First-principles data

ordered Ge0.8Si0.2 (Imma), -3% biaxial strain parallel to (001) | GGA-PBEsol (remark: doubtful) | strain energy E_s: 18.64 meV/atom
intermetallic Mg2GdPt9 (P4/mbm) | PBE+U | largest local spin magnetic moment μ_spin: 6.890 μB
Ba2ZrSnO6 (P4/mmm), +2.4% biaxial strain in the (001) plane | GGA-PBE | volume per atom: 15.4 Å3/atom
ordered Bi2Se0.75S0.25 (P3m1), uniaxial [0001] strain of +2.4% | GGA-PBE | a-axis lattice constant: 4.200 angstrom | lattice constant c: 24.93 angstrom | D_calc: 8.461 g/cm^3 | average distance from each atom to its closest neighbor: 3.027 angstrom | shortest S–neighbor distance in the first coordination shell: 2.913 angstrom | longest center-to-vertex distance in the S coordination polyhedron: 3.261 angstrom
intermetallic Hf2CoCuSn2 (P3m1) | GGA-PBEsol (remark: doubtful) | density of states within about 0.2 eV of the Fermi energy: 0.154 states/eV per atom
GeBi2Se2Te2 (Pmm2) | r²SCAN (remark: doubtful: it includes the strain energy of another functional's geometry) | enthalpy of formation: -0.14 eV per atom
SnPb3Se4 (tin lead selenide) (Pm-3m) | PBE+rVV10L | minimum optical phonon frequency ω_min at the Γ point (imaginary modes negative): -38.76 cm-1
LaYNb2O8 (P2), -0.75% biaxial strain in the (100) plane | r²SCAN | a-axis lattice constant: 5.228 angstrom | lattice parameter b: 5.534 angstrom | lattice constant c: 5.369 angstrom | D_calc: 5.821 g/cm^3 | average distance from each atom to its closest neighbor: 1.981 angstrom | shortest Nb–neighbor distance in the first coordination shell: 1.852 angstrom